{"compound": "Cd2HgSTe2", "space_group": "I-4m2", "method": "DFT-r2SCAN", "a-axis lattice constant [Å]": 4.498, "lattice constant c [Å]": 18.84}
{"compound": "Cd4MnS4Se", "space_group": "I-4", "system": "(100)-oriented surface, t_film = 13.8 Å", "method": "PBEsol+DMFT", "calculated energy gap [eV]": 1.66}
{"compound": "Sc6Cu5Zn", "space_group": "Cmmm", "system": "(010)-oriented surface, t_film = 13.7 Å", "method": "DFT-r2SCAN", "surface energy [J m⁻²]": 1.39}
{"compound": "ScAuO3", "space_group": "Cmmm", "system": "Sc_Au⁰ center (site 1 of 2), supercell size: 30 atoms", "method": "DFT-HSE06", "calculated width of the largest electronic gap close to EF [eV]": 2.891, "calculated electronic gap between occupied and empty levels [eV]": 2.891}